Computed values

Formula	Symmetry	System	Theory	Result
MnPd2PtNi4	P4/mmm	-	HSE06	transverse acoustic velocity vT in polycrystalline form 2.498 km s⁻¹; elastic-constant Debye temperature TD 348.1 K
HgMg4Se2Te3	R3m	+1.6% [11-20] uniaxial strain, lateral dimensions fixed	AM05	conduction-band effective mass 0.13 m₀
NbSn2	Fddd	-	r2SCAN	electronic DOS in a window of about ±0.4 eV centered on the Fermi energy 0.494 states/eV per atom
Y3NbO7	Pnma	on the lattice of La3NbO7	HSE06	computed Eg^dir 4.455 eV